RPBE predicts that a near-interface Si dangling bond with three O back-bonds at SiO$_2$/Si-strained Si$_{0.75}$Ge$_{0.25}$(001) (3.6 Å into the amorphous SiO2 from interface 2, total charge 0, reaction: Si-H + HCl → Si-Cl + H2) (remark: one path at one site in one model; not checked against measurements) has a forward reaction barrier of 1.46 eV, an activation energy of the reverse reaction of 1.86 eV and a reaction energy (negative = exothermic) of -0.40 eV.